Simulation summary

WTiMo2S8 (tungsten titanium molybdenum sulfide) (space group Pmm2), Re substituting for Mo (Re_Mo) (site 2 of 2), 1/4 substitution by r2SCAN+D3(BJ) → mean density of states in a window of roughly ±0.4 eV centred on E_F 0.213 states/eV per atom
Ba8Bi5Te (space group I-4), P substituting for Bi (site 2 of 2), 1 in 10 by r2SCAN+rVV10 → mean density of states in a window of roughly ±0.4 eV centred on E_F 0.684 states/eV per atom
intermetallic TiTaRuCo (space group Pmmm), Fe substituting for Co (Fe_Co), 1/8 substitution by DFT-HSE06 → mean density of states in a window of roughly ±0.4 eV centred on E_F 0.318 states/eV per atom, spin polarization P close to the Fermi level 45.65 %, total spin moment per cell 13.78 μB, maximum spin magnetic moment on a single atom 2.441 μB
Zr3InC (space group Pm-3m), neutral B interstitial, 40-atom cell by DFT-HSE06 → mean density of states in a window of roughly ±0.4 eV centred on E_F 0.383 states/eV per atom
TiW2NbO8 (titanium tungsten niobium oxide) (space group Pmm2) by DFT-r2SCAN (remark: doubtful: it relaxed to a cell whose proportions differ from the given one's by over 8%) → mean density of states in a window of roughly ±0.4 eV centred on E_F 0.465 states/eV per atom
ErTl (space group Pm-3m), Pb substituting for Tl, 1 in 16 by DFT-PBEsol (remark: doubtful: the cells may be in different spin or electronic states, so their differences needn't come from the stated change) → mean density of states in a window of roughly ±0.4 eV centred on E_F 3.053 states/eV per atom, spin polarization P close to the Fermi level 11.69 %, total spin moment per cell 0.399 μB
ScTe (space group P63/mmc), S substituting for Te (site 2 of 2), 25% S by DFT-HSE06 (remark: doubtful: the average over energy may be far from the value at the Fermi level itself, and can even change the other way) → mean density of states in a window of roughly ±0.4 eV centred on E_F 0.468 states/eV per atom
Ta2NbN3 (tantalum niobium nitride) (space group P63/mmc), Ti substituting for Ta (Ti_Ta), 1/16 substitution by DFT-r2SCAN → mean density of states in a window of roughly ±0.4 eV centred on E_F 0.278 states/eV per atom
Ra2ScWO6 (radium scandium tungsten oxide) (space group Fm-3m) by r2SCAN+SOC → mean density of states in a window of roughly ±0.4 eV centred on E_F 0.300 states/eV per atom
intermetallic CoCu2Al2 (space group R3m), Si substituting for Al (Si_Al) (next to 9 Al and 3 Co), 1/14 substitution by N12 → mean density of states in a window of roughly ±0.4 eV centred on E_F 0.643 states/eV per atom, spin polarization P close to the Fermi level -23.48 %, maximum spin magnetic moment on a single atom 0.815 μB
intermetallic Ba6PtAu2Zn (space group R3), neutral Au vacancy defect (Vac_Au) (next to 1 Zn), simulation box of 30 atoms by DFT-r2SCAN → mean density of states in a window of roughly ±0.4 eV centred on E_F 0.812 states/eV per atom
Sr2AgPdNi4Au4 (space group C2) by DFT-PBEsol (remark: doubtful: the average over energy may be far from the value at the Fermi level itself, and can even change the other way) → mean density of states in a window of roughly ±0.4 eV centred on E_F 0.974 states/eV per atom